Computed values

Task: estimate the r2SCAN+rVV10 result for sodium indate (NaInO2) (space group R-3m).
Answer: cell volume per atom 12.2 Å³/atom

Q: What does DD-RSH-CAM with spin-orbit coupling give for MgHgSn2P4 (space group I-4)?
A: The calculated DD-RSH-CAM Eg(min. direct) − Eg(fundamental) is 0.00 eV.

Task: estimate the r2SCAN+rVV10 result for Sb4Se3SI4 (space group Pm).
Answer: ΔEf -0.37 eV atom⁻¹

Q: What does r2SCAN+rVV10 give for a (20-21)-oriented ErPbH surface (space group P-6m2)?
A: The surface energy σ is 1.11 J m⁻².